{"compound": "(0 1 0) ordered Sn0.5Ge0.25Si0.25 surface", "space_group": "Cm", "system": "film 5.5 angstroms in thickness", "method": "r2SCAN+rVV10", "remark": "doubtful", "density of states within about 0.2 eV of the Fermi level [states/eV per atom]": 0.507}
{"compound": "rutile MoO2", "space_group": "P42/mnm", "method": "DFT-PBEsol", "largest spin moment on one atom [μB]": 1.756}
{"compound": "GaAl3As2SbP", "space_group": "Pm", "method": "SevenNet-0 (machine-learned potential)", "bulk modulus [GPa]": 65}
{"compound": "MgCd4Se5", "space_group": "Cm", "system": "neutral Se vacancy (site 3 of 5), 30-atom cell, from the pure elements", "method": "DFT-PBE", "defect formation energy [eV]": 2.68}